Within MACE-MPA-0 (machine-learned potential), inverse trirutile Mn2TeO6 in P42/mnm (uniaxial strain ε = -1% along [110]) is found to have an energy relative to the unstrained cell of 0.649 meV/atom and a uniaxial stress, positive in tension of -1.779 GPa.
monoclinic Hf4PtSi3 (hafnium platinum silicide) in Pm ((001)-plane biaxial strain: +3%) was studied in PET-OMat-S (machine-learned potential), where its energy relative to the unstrained cell equals 23.14 meV/atom and its mean in-plane stress, positive in tension equals 6.723 GPa.
CoCuGaSb in Pmc21 (+1% biaxial strain in the (001) plane) was studied in SevenNet-l3i5 (machine-learned potential), where its energy relative to the unstrained cell equals 0.138 meV/atom and its mean in-plane stress, positive in tension equals 0.048 GPa.
cubic Cd3HgTe4 (cadmium mercury telluride) in P-43m ((001)-plane biaxial strain: +1%) was studied in Stillinger-Weber (force field), where its energy relative to the unstrained cell equals 1.230 meV/atom and its mean in-plane stress, positive in tension equals 0.576 GPa.